First-principles data

formula, system, theory, remark, "kiz (Maxwellian, Te = 2 eV) [m³/s]", "kiz (Maxwellian, Te = 3 eV) [m³/s]", "kiz (Maxwellian, Te = 5 eV) [m³/s]", "kiz (Maxwellian, Te = 10 eV) [m³/s]"
gaseous TiCl3Br, name: bromotrichlorotitanium, binary-encounter-Bethe (BEB) theory on Hartree-Fock orbitals with an ωB97M-V threshold, not checked against measurements; Hartree-Fock's electronic state may differ from DFT's, 2.4e-16, 2.4e-15, 1.9e-14, 1e-13
gaseous Al(OMe)2, name: dimethoxoaluminium, binary-encounter-Bethe (BEB) theory on Hartree-Fock orbitals with an ωB97M-V threshold, not checked against measurements, 4.2e-16, 2.7e-15, 1.5e-14, 7.6e-14